reaction MoCp2* → Mo(cyclo[CCHCHCHCH])(Cp)* + H* on Si-terminated hexagonal MoSi2(10-11) / harmonic transition-state theory on r2SCAN+rVV10//rev-vdW-DF2 (remark: the same calculation in rev-vdW-DF2 missed its lab check on barriers; a lower path, on which other bonds change too, may exist; a much lower path may exist) / common logarithm of the rate constant of the back reaction in s⁻¹ per site, at 300 °C and unit coverages -4.2
monoclinic gallium oxide, gallium-site beryllium, Ga tetrahedral site, q = +1, defect density 1e20 cm⁻³, without phonon–carrier scattering / r2SCAN + T-matrix and Boltzmann transport (remark: this method missed its lab check on dopants that give free carriers; the defect's scattering is probably a little low) / average phonon-defect scattering rate at 1.5 THz due to force-constant changes only 8.9 ns⁻¹ / average phonon-defect scattering rate at 2 THz due to force-constant changes only 51 ns⁻¹ / average phonon-defect scattering rate at 3 THz due to force-constant changes only 77 ns⁻¹ / average phonon-defect scattering rate at 4 THz due to force-constant changes only 87 ns⁻¹ / average phonon-defect scattering rate at 6 THz due to force-constant changes only 100 ns⁻¹
a free-standing (010) film of 6 cation layers cut from antipolar orthorhombic (Pbca) Hf0.5Zr0.5O2, indexed on a 10.0 × 5.2 × 5.1 Å cell, Hf and Zr in alternate planes, with 2 HF taken up on each face per 51 Å² cell / r2SCAN+rVV10 (remark: not checked against measurements) / γ$_{surf}$ (mean of both faces, relative to the crystal and free HF at 0 K) 0.29 J m-2 / ΔE vs. bulk m-phase (P21/c) and free HF at 0 K 97.7 meV per cation / energy of the parent bulk crystal relative to the bulk monoclinic (P21/c) phase 21.6 meV per cation
cubic indium phosphide in F-43m, antisite indium on the phosphorus sublattice, charge -1, spin 1/2, about Cs symmetry, nucleus: P with 4 In at 2.54 to 2.57 Å, 4.32 Å from the atom with the most spin / DD-PBE0 on HSE06 geometries (remark: the isotropic part lacks core polarization) / ³¹P isotropic hyperfine interaction a$_{iso}$ 40.3 MHz / ³¹P dipolar HFC A$_{dip}$ (A∥ = A$_{iso}$ + 2A_dip) 12.9 MHz
beta-silicon nitride in P6$_3$/m, nitrogen-site carbon next to a vacant nitrogen site, at N sites with 3 Si neighbors (average 1.74 Å) and 3 Si neighbors (average 1.74 Å), spin moment 1 μB in the -1 charge state and 0 μB in the -2 charge state, with the -1 charge state in a metastable structure / DD-r2SCAN + one-dimensional multiphonon theory with HSE06 coupling (remark: the pair isn't bound at some charges; depends on where the coupling is taken; such values missed their lab check badly, and real capture can be far faster) / electron trapping cross-section at room temperature, direct multiphonon mechanism, trap charge -1 before capture 1.1e-23 cm²
cubic InAl$_3$P$_4$ in P-43m, aluminum-site platinum, ordered phase of the alloy / r2SCAN with HSE06 band edges (remark: a charge may not be stable) / most positive thermodynamically stable charge state 2 e
Co in P63/mmc, free-standing 1.34 nm diameter [0001] nanowire, 54 atoms per repeat, 300 K, current along the wire, by projection on atomic spheres / PBEsol (remark: a lower magnetic state may have been missed; the k-mesh may miscount a channel) / ballistic conductance fraction at undercoordinated sites 54.0 %
amorphous In-Ga oxide (In:Ga = 1:2), Ga atom (bonded to 4 O; 3.25 Å from the defect) at an O vacancy holding one H (charge +1; as H on metal; the missing O was bonded to 3 Ga; nearest metals Ga at 1.9 Å, Ga at 2.3 Å, Ga at 2.7 Å, Ga at 2.9 Å and Ga at 2.9 Å) / r2SCAN (remark: such values missed their lab check; a learned potential made the glass) / NQCC C_Q for Ga-71 -17.1 MHz / asymmetry η$_Q$ of the quadrupole coupling tensor 0.70
bixbyite indium oxide in Ia-3, indium-site cadmium, q = +1, S = 1, 6-coordinate In site, mean In–O distance 2.19 Å, near-C2 symmetry / HSE06 (remark: a lower, rearranged state exists) / total spin population on the Cd atoms 0.07 electrons / total spin population on the In atoms -0.06 electrons / total spin population on the O atoms 1.99 electrons
HfO2 in Pca21, C on O's site next to Ta on Hf's site, charge +3, at a 3-fold site of O, C1 symmetry, local vibrational mode: the only one / PBEsol at r2SCAN's lattice (remark: its lab check passed, but had no case like this) / harmonic vibrational wavenumber 958 1/cm
cubic IrAl in Pm-3m, iridium-site zirconium / RPBE on r2SCAN geometries (remark: not checked against measurements; a structure wasn't relaxed in its final electronic state; may not be converged with the cell's size) / Zr impurity formation energy, referenced to bulk Zr and bulk Ir 2.56 eV
amorphous Ga-Zn oxide (Ga:Zn = 1:1), O atom (bonded to 1 Ga and 2 Zn; 3.81 Å from the defect) at interstitial H (charge -1; as a hydroxyl; nearest metals Zn at 2.4 Å, Ga at 2.4 Å, Zn at 2.4 Å, Zn at 2.6 Å and Ga at 3.2 Å) / HSE06 on r2SCAN geometries (remark: such values missed their lab check; a learned potential made the glass; metals trap two of the electrons; includes a lasting rearrangement of the glass; the sign means little, as η is near 1) / nuclear quadrupole coupling constant C_Q of ¹⁷O 5.28 MHz
Si vacancy near the Al$_2$O$_3$/4H-SiC(0001) interface, 5.9 Å into 4H-SiC from interface 1 (Si face, (0001), 4H-SiC/Al$_2$O$_3$), site bonded to 4 C / HSE06 (remark: one site in one model; this method missed its lab check) / isotropic hyperfine constant a$_{iso}$ for C-13 on the atom carrying the most spin, charge state -3 117.1 MHz
W(CO)$_5$·NC5H5 → W(CO)$_5$ + NC5H5 (gas phase), py: pyridine / r2SCAN-D4//ωB97X-D3(BJ) (remark: not checked against measurements) / BDE at 0 K 1.70 eV
SiH$_3$N(CH$_3$)$_2$ adsorbed on Si-terminated tetragonal WSi$_2$(112) precovered with 4.0 N(CH$_3$)$_2$ per nm², simulation cell of 1.24 nm² in the surface plane / r2SCAN+rVV10//rev-vdW-DF2 (remark: the same calculation in rev-vdW-DF2 missed its lab check on clean surfaces; it binds differently on the clean surface) / change in adsorbate binding energy from the clean surface (positive = weakened, negative = strengthened) 1.02 eV
a-InZnO (In:Zn = 2:1), Zn atom (bonded to 5 O; 3.78 Å from the defect) at an O vacancy holding one H (charge -1; as H on metal; the missing O was bonded to 2 In and 2 Zn; nearest metals Zn at 2.1 Å, Zn at 2.2 Å, In at 2.5 Å, In at 2.5 Å and In at 3.2 Å) / LAK on r2SCAN geometries (remark: such values missed their lab check; a learned potential made the glass; the structure isn't a minimum in HSE06; it may ionize in a larger cell; metals trap two of the electrons, and in HSE06 such forms are almost never as stable as charge +1; includes a lasting rearrangement of the glass) / ⁶⁷Zn NMR quadrupolar coupling parameter C_Q 17.3 MHz